First-principles data

silicon (100) (clean p(2×2) buckled-dimer starting surface, added chlorine coverage 10.2 nm⁻²), one impact of a neutral 25 eV Ar atom, incident along the normal, aimed at a point 0.1 Å from the middle of the widest gap between the top atoms, on a line that passes 0.29 Å from Cl 1.1 Å below the top and 0.60 Å from Si 3.0 Å below the top, slab at 0 K
functional: r2SCAN+rVV10 on r2SCAN geometries
remark: not checked against measurements; one trajectory, not a mean
E(relaxed slab) + E(departed species at rest) − E(initial slab) − E(free projectile): 4.24 eV

rearranged form of amorphous SiO2 with F, one impact of a neutral 35 eV Ar atom, incident along the normal, on a line that passes 0.56 Å from F 1.4 Å below the top and 0.92 Å from Si 2.3 Å below the top, slab at 0 K
functional: RPBE on r2SCAN geometries
remark: not checked against measurements; one trajectory, not a mean; a learned potential made the glass
E(relaxed slab) + E(departed species at rest) − E(initial slab) − E(free projectile): 9.68 eV

bare (-111)-oriented monoclinic HfO2 surface, one impact of a neutral 25 eV Cl atom, incident along the normal, on a line that passes 0.80 Å from O 1.2 Å below the top and 1.59 Å from Hf 1.2 Å below the top, slab at 0 K
functional: r²SCAN
remark: not checked against measurements; one trajectory, not a mean
lasting energy change (of the relaxed slab holding the Cl and whatever left it, at rest, over the untouched slab and the free projectile): -0.08 eV

bare W(100), one impact of a neutral 15 eV He atom, incident along the normal, on a line that passes 1.21 Å from W at the top and 1.58 Å from W at the top, slab at 0 K
functional: RPBE on r2SCAN geometries
remark: not checked against measurements; one trajectory, not a mean; too near zero to tell its sign
E(relaxed slab) + E(departed species at rest) − E(initial slab) − E(free projectile): 0.00 eV